DFT results

reaction Ru(PhEt)(chd)* → Ru(cyclo[C(CHCH3)CHCHCHCHCH])(chd)* + H* on Ru(0001), PhEt: ethylbenzene, chd: 1,3-cyclohexadiene; RPBE//rev-vdW-DF2 (remark: this method puts whole depositions too far uphill); reaction energy (each species adsorbed separately): -1.37 eV